Compound & Symmetry & System & Method & Remark & Result \\
\hline
bare (100) face of TiN & - & reaction RuO4 → RuO3* + O* at a full inhibitor layer of N,N-dimethylaniline (bound by PhNMe2 → C8H10N* + ½ H2; 2.2 per nm²), cell footprint 1.78 nm² & r2SCAN+rVV10 & an unconfirmed saddle; its electronic state is in doubt & Bader charge of the reacting Ti atom at the transition state 2.04 e; Bader charge of the reacting Ru atom at the transition state 1.59 e; Bader charge of the reacting O atom at the transition state -1.00 e \\
bare C54-TiSi2(001) & - & Cl atom (bonded to Al, and to Ti of the surface; one of 3 alike) of intact adsorbed AlCl3, coverage 0.64 per nm² & r2SCAN+rVV10 & the thin slab distorts; the surface is metastable, as it has a lower form; at best metastable, as a reacted form is lower; a bond of the surface opens & bond length Cl-Al 2.33 Å; bond length Cl-Ti (to the surface) 2.52 Å; height above the adsorbate-free surface's top heavy atom 2.3 Å \\
hydrolysis of the Ge–O bond of Ge(OH)3-OSi(OH)3 (a cluster model of SiGe oxide) in aqueous solution & - & model with 3 extra explicit waters, reacting associatively in pure water & LC-ωPBE-D3(BJ)/SMD//B3LYP-D4 & this method missed its lab check & Gibbs energy of the reactant complex relative to the separated reactants (25 °C) 8.1 kJ/mol; Gibbs energy of the first intermediate relative to the separated reactants (adduct, 25 °C) 24.7 kJ/mol; Gibbs energy of the second intermediate relative to the separated reactants (adduct, 25 °C) 52.8 kJ/mol; Gibbs energy of the third intermediate relative to the separated reactants (adduct, 25 °C) 41.6 kJ/mol; Gibbs energy of the product complex relative to the separated reactants (25 °C) 14.2 kJ/mol \\
rhombohedral ZnInGaO4 (IGZO) & R3m, #160 & Ta at the Ga position, modeled as ordered, q = +2 defects at 1E20/cm³, no phonon scattering by electrons or holes & PBEsol (partly with r2SCAN force constants) + T-matrix and Boltzmann transport & the same calculation in r2SCAN missed its lab check on dopants that give free carriers; the defect's scattering is probably a little low; the real, disordered material conducts heat much less well & mean phonon-defect scattering rate (0.5 THz) 0.031 ns⁻¹; mean phonon-defect scattering rate (1 THz) 0.55 ns⁻¹; mean phonon-defect scattering rate (1.5 THz) 3.7 ns⁻¹; mean phonon-defect scattering rate (2 THz) 21 ns⁻¹; mean phonon-defect scattering rate (3 THz) 54 ns⁻¹; mean phonon-defect scattering rate (4 THz) 58 ns⁻¹ \\